Calculated properties

r2SCAN+U run on MnNiMg14O16 in Pmmm finished: energy above hull = 7 meV/atom, density = 3.92 g/cm³
r2SCAN+U+rVV10 run on NaTl2TiCl6 in P-1 finished: mean Bader charge (Na) = 0.88 e, mean Bader charge (Tl) = 0.79 e, mean Bader charge (Ti) = 1.94 e, mean Bader charge (Cl) = -0.73 e
DFT (r2SCAN) run on Ru5FeTi6 in Immm finished: absorption of a small sphere in water (400 to 700 nm) = 6.5 μm²/μm³, absorption of a small sphere in water (700 to 1350 nm) = 2.6 μm²/μm³
DFT (r2SCAN) run on InRuSc2C in P4/mmm finished: electrons per atom (filled shells, Sc 3d) = 1.8, band centre from the Fermi level (filled shells, Sc 3d) = -2.54 eV, electrons per atom (filled shells, Ru 4d) = 7.0, band centre from the Fermi level (filled shells, Ru 4d) = -2.83 eV, electrons per atom (filled shells, In 5s) = 1.2, band centre from the Fermi level (filled shells, In 5s) = -6.39 eV